Calculated properties

Q: What does DD-r2SCAN + one-dimensional multiphonon theory with HSE06 coupling give for N on O's site next to interstitial H in monoclinic HfO2 [P21/c] (on the O site with 4 Hf neighbours at a mean 2.20 Å, net spin 1 μB at charge -1 and 0 μB at charge -2, in a metastable form at charge -1) (remark: one charge is never the lowest (negative U); the pair isn't bound at some charges; depends on where the coupling is taken; such values missed their lab check badly, and real capture can be far faster)?
A: The direct non-radiative multiphonon capture cross-section for electrons at room temperature, defect initially in charge state -1 is 1.3e-19 cm².